{"formula": "BH3 on hydroxylated α-quartz SiO2(0001) with 9.7 geminal (Q2) silanols per nm²", "case": "non-dissociative adsorption, θ = 0.70 nm⁻²", "xc": "r2SCAN+rVV10", "surface deformation energy [eV]": 0.34, "adsorbate contribution to the deformation energy [eV]": 0.58, "adsorbate-surface interaction energy E_int at the adsorbed geometry [eV]": -1.87, "nonlocal correlation contribution to the adsorption energy (dispersion) [eV]": -0.11, "ΔZPE_ads [eV]": 0.16, "highest-frequency harmonic mode of the adsorbate [cm^-1]": 2568}